Simulation summary

Al-substituted anatase TiO2 with 4 Al on the Ti sublattice and 2 vacancies on the O sublattice per 16 f.u., space group P-1, lowest-energy configuration sampled, fully relaxed at zero pressure, a ≤ b in the parent anatase frame
functional: r2SCAN+rVV10
remark: this method missed its lab check; a lower form of the anatase cell exists
wavenumber of the soft transverse optical phonon polarised along a: 317 cm⁻¹
frequency of the soft mode polarized along b: 326 cm⁻¹
polar soft-mode frequency ωSM along c: 458 cm⁻¹
relative weight of the soft mode in the phonon part of the permittivity (E ∥ a): 0.12
soft-mode fraction of the ionic dielectric constant along b: 0.19
ratio of the soft-mode dielectric strength to the ionic permittivity along c: 0.22

layered perovskite Sr4Ti3O10 (Ruddlesden-Popper type) with Zr occupying 1 of the Ti sites in every 2 formula units, C2/m symmetry, relaxed to zero stress, a ≤ b along the ideal RP parent axes
functional: DFT-PBEsol
remark: the same calculation in r2SCAN+rVV10 missed its lab check
wavenumber of the soft transverse optical phonon polarised along a: 70 cm⁻¹
frequency of the soft mode polarized along b: 70 cm⁻¹
polar soft-mode frequency ωSM along c: 122 cm⁻¹
relative weight of the soft mode in the phonon part of the permittivity (E ∥ a): 0.30
soft-mode fraction of the ionic dielectric constant along b: 0.42
ratio of the soft-mode dielectric strength to the ionic permittivity along c: 0.28

a (111) superlattice of perovskite SrTiO3 and SrZrO3, 3 and 1 cation planes in turn, stress-free, space group P-1, pseudocubic axes a ≤ b ≤ c
functional: r2SCAN+rVV10
remark: this method missed its lab check; omits the quantum motion that keeps real SrTiO3 non-polar
wavenumber of the soft transverse optical phonon polarised along a: 91 cm⁻¹
frequency of the soft mode polarized along b: 67 cm⁻¹
polar soft-mode frequency ωSM along c: 67 cm⁻¹
relative weight of the soft mode in the phonon part of the permittivity (E ∥ a): 0.74
soft-mode fraction of the ionic dielectric constant along b: 0.80
ratio of the soft-mode dielectric strength to the ionic permittivity along c: 0.42

perovskite SrTiO3 with 1 Sr replaced by La and 1 Ti by Al in a supercell of 4 formula units, lowest in energy of the configurations sampled, (001) film biaxially strained by +1%, P1 structure, pseudocubic setting a ≤ b
functional: DFT (LDA)
remark: the same calculation in r2SCAN+rVV10 missed its lab check; for one orientation of the dopants; the cell is polar, so this may be a frozen ferroelectric's response; r2SCAN+rVV10 missed a lab check of how strain shifts anatase's soft mode; omits the quantum motion that keeps real SrTiO3 non-polar
wavenumber of the soft transverse optical phonon polarised along a: 61 cm⁻¹
frequency of the soft mode polarized along b: 39 cm⁻¹
polar soft-mode frequency ωSM along c: 162 cm⁻¹
relative weight of the soft mode in the phonon part of the permittivity (E ∥ a): 0.19
soft-mode fraction of the ionic dielectric constant along b: 0.15
ratio of the soft-mode dielectric strength to the ionic permittivity along c: 0.12

rutile-phase TiO2 containing 1 Er in place of Ti and 1 F in place of O per 8 formula units, lowest-energy config. found, stress = 0, SG Cm, ideal rutile axes, a ≤ b
functional: DFT-PBEsol
remark: the same calculation in r2SCAN+rVV10 missed its lab check; undoped rutile TiO2 comes out much too soft
wavenumber of the soft transverse optical phonon polarised along a: 172 cm⁻¹
frequency of the soft mode polarized along b: 172 cm⁻¹
polar soft-mode frequency ωSM along c: 124 cm⁻¹
relative weight of the soft mode in the phonon part of the permittivity (E ∥ a): 0.59
soft-mode fraction of the ionic dielectric constant along b: 0.59
ratio of the soft-mode dielectric strength to the ionic permittivity along c: 0.18

SrTiO3 (perovskite, 4 f.u. cell, 1 Hf in place of Ti), coherently strained (001) film, biaxial ε∥ = -2%, P4 symmetry, referred to pseudocubic axes with b ≥ a
functional: DFT-PBEsol
remark: the same calculation in r2SCAN+rVV10 missed its lab check; for one orientation of the dopants; the cell is polar, so this may be a frozen ferroelectric's response; r2SCAN+rVV10 missed a lab check of how strain shifts anatase's soft mode; omits the quantum motion that keeps real SrTiO3 non-polar
wavenumber of the soft transverse optical phonon polarised along a: 96 cm⁻¹
frequency of the soft mode polarized along b: 96 cm⁻¹
polar soft-mode frequency ωSM along c: 168 cm⁻¹
relative weight of the soft mode in the phonon part of the permittivity (E ∥ a): 0.16
soft-mode fraction of the ionic dielectric constant along b: 0.16
ratio of the soft-mode dielectric strength to the ionic permittivity along c: 0.38

rutile TiO2 supercell (8 formula units) with 2 Sc and 2 Ta substituting for Ti atoms, lowest arrangement found, stress-free, space group Imma, the ideal rutile cell's axes a ≤ b
functional: r2SCAN+rVV10
remark: this method missed its lab check; functionals disagree on whether it's polar; undoped rutile TiO2 comes out much too soft
wavenumber of the soft transverse optical phonon polarised along a: 113 cm⁻¹
frequency of the soft mode polarized along b: 113 cm⁻¹
polar soft-mode frequency ωSM along c: 29 cm⁻¹
relative weight of the soft mode in the phonon part of the permittivity (E ∥ a): 0.12
soft-mode fraction of the ionic dielectric constant along b: 0.12
ratio of the soft-mode dielectric strength to the ionic permittivity along c: 0.97

perovskite (SrTiO3)_4 cell with 1 H inserted interstitially and Ga occupying 1 of the Ti positions, lowest in energy of the configurations tested, no applied stress, space group Pm, referred to pseudocubic axes a ≤ b ≤ c
functional: r2SCAN+rVV10
remark: this method missed its lab check; the cell is polar, so this may be a frozen ferroelectric's response; omits the quantum motion that keeps real SrTiO3 non-polar
wavenumber of the soft transverse optical phonon polarised along a: 141 cm⁻¹
frequency of the soft mode polarized along b: 64 cm⁻¹
polar soft-mode frequency ωSM along c: 110 cm⁻¹
relative weight of the soft mode in the phonon part of the permittivity (E ∥ a): 0.30
soft-mode fraction of the ionic dielectric constant along b: 0.37
ratio of the soft-mode dielectric strength to the ionic permittivity along c: 0.11

perovskite SrTiO3 with 1 La and 1 Li both substituting for Sr per 8 formula units, lowest arrangement found, stress-free, space group Amm2, pseudocubic axes a ≤ b ≤ c
functional: r2SCAN+rVV10
remark: this method missed its lab check; the cell is polar, so this may be a frozen ferroelectric's response; omits the quantum motion that keeps real SrTiO3 non-polar
wavenumber of the soft transverse optical phonon polarised along a: 91 cm⁻¹
frequency of the soft mode polarized along b: 146 cm⁻¹
polar soft-mode frequency ωSM along c: 146 cm⁻¹
relative weight of the soft mode in the phonon part of the permittivity (E ∥ a): 0.14
soft-mode fraction of the ionic dielectric constant along b: 0.21
ratio of the soft-mode dielectric strength to the ionic permittivity along c: 0.21

perovskite modification of PrScO3, space group Pnma, zero stress, pseudocubic axes with a ≤ b ≤ c
functional: r2SCAN+rVV10
remark: this method missed its lab check
wavenumber of the soft transverse optical phonon polarised along a: 157 cm⁻¹
frequency of the soft mode polarized along b: 173 cm⁻¹
polar soft-mode frequency ωSM along c: 173 cm⁻¹
relative weight of the soft mode in the phonon part of the permittivity (E ∥ a): 0.52
soft-mode fraction of the ionic dielectric constant along b: 0.28
ratio of the soft-mode dielectric strength to the ionic permittivity along c: 0.28

rutile TiO2 with 2 Sc for Ti and 1 O vacancy in 8 formula units, lowest arrangement found, (001) film at +2% biaxial strain, space group Imm2, the ideal rutile cell's axes a ≤ b
functional: DFT-PBEsol
remark: the same calculation in r2SCAN+rVV10 missed its lab check; r2SCAN+rVV10 missed a lab check of how strain shifts anatase's soft mode; undoped rutile TiO2 comes out much too soft
wavenumber of the soft transverse optical phonon polarised along a: 84 cm⁻¹
frequency of the soft mode polarized along b: 84 cm⁻¹
polar soft-mode frequency ωSM along c: 262 cm⁻¹
relative weight of the soft mode in the phonon part of the permittivity (E ∥ a): 0.17
soft-mode fraction of the ionic dielectric constant along b: 0.17
ratio of the soft-mode dielectric strength to the ionic permittivity along c: 0.60

(100)-oriented anatase TiO2/ZrO2 superlattice, 2 and 1 cation planes in turn, stress-free, space group C2/m, the ideal anatase cell's axes
functional: r2SCAN+rVV10
remark: this method missed its lab check
wavenumber of the soft transverse optical phonon polarised along a: 158 cm⁻¹
frequency of the soft mode polarized along b: 59 cm⁻¹
polar soft-mode frequency ωSM along c: 290 cm⁻¹
relative weight of the soft mode in the phonon part of the permittivity (E ∥ a): 0.22
soft-mode fraction of the ionic dielectric constant along b: 0.24
ratio of the soft-mode dielectric strength to the ionic permittivity along c: 0.69

8-formula-unit perovskite SrTiO3 cell containing 2 Sc in place of Ti and 1 vacant O site, most stable configuration found, fully relaxed, P1 symmetry, pseudocubic a ≤ b ≤ c
functional: DFT-PBEsol
remark: the same calculation in r2SCAN+rVV10 missed its lab check; the cell is polar, so this may be a frozen ferroelectric's response; omits the quantum motion that keeps real SrTiO3 non-polar
wavenumber of the soft transverse optical phonon polarised along a: 76 cm⁻¹
frequency of the soft mode polarized along b: 35 cm⁻¹
polar soft-mode frequency ωSM along c: 81 cm⁻¹
relative weight of the soft mode in the phonon part of the permittivity (E ∥ a): 0.51
soft-mode fraction of the ionic dielectric constant along b: 0.29
ratio of the soft-mode dielectric strength to the ionic permittivity along c: 0.22

rutile TiO2, (100) film clamped to the lattice of RhO2, space group Pnn2, the ideal rutile cell's axes
functional: DFT-PBEsol
remark: the same calculation in r2SCAN+rVV10 missed its lab check; the cell is polar, so this may be a frozen ferroelectric's response; r2SCAN+rVV10 missed a lab check of how strain shifts anatase's soft mode; undoped rutile TiO2 comes out much too soft
wavenumber of the soft transverse optical phonon polarised along a: 162 cm⁻¹
frequency of the soft mode polarized along b: 171 cm⁻¹
polar soft-mode frequency ωSM along c: 220 cm⁻¹
relative weight of the soft mode in the phonon part of the permittivity (E ∥ a): 0.92
soft-mode fraction of the ionic dielectric constant along b: 0.91
ratio of the soft-mode dielectric strength to the ionic permittivity along c: 0.97

rutile TiO2 with 2 Ti replaced by La and 2 interstitial lithium in a supercell of 8 formula units, lowest arrangement found, stress-free, space group Ima2, the ideal rutile cell's axes a ≤ b
functional: DFT-PBEsol
remark: the same calculation in r2SCAN+rVV10 missed its lab check; undoped rutile TiO2 comes out much too soft
wavenumber of the soft transverse optical phonon polarised along a: 62 cm⁻¹
frequency of the soft mode polarized along b: 62 cm⁻¹
polar soft-mode frequency ωSM along c: 155 cm⁻¹
relative weight of the soft mode in the phonon part of the permittivity (E ∥ a): 0.26
soft-mode fraction of the ionic dielectric constant along b: 0.26
ratio of the soft-mode dielectric strength to the ionic permittivity along c: 0.18

scandium-doped TiO2 anatase (2 Sc in place of titanium and 1 vacant oxygen site in 24 formula units), lowest-energy configuration found, zero stress, space group Pmm2, ideal anatase axes a ≤ b
functional: r2SCAN+rVV10
remark: this method missed its lab check
wavenumber of the soft transverse optical phonon polarised along a: 257 cm⁻¹
frequency of the soft mode polarized along b: 252 cm⁻¹
polar soft-mode frequency ωSM along c: 323 cm⁻¹
relative weight of the soft mode in the phonon part of the permittivity (E ∥ a): 0.33
soft-mode fraction of the ionic dielectric constant along b: 0.49
ratio of the soft-mode dielectric strength to the ionic permittivity along c: 0.41